| Crystal | Space group | Theory | Volume [Å³ per atom] |
|---|---|---|---|
| ZnGa2Se4 | Ama2 | PET-MAD-S 1.6 (machine-learned potential) | 24.3 |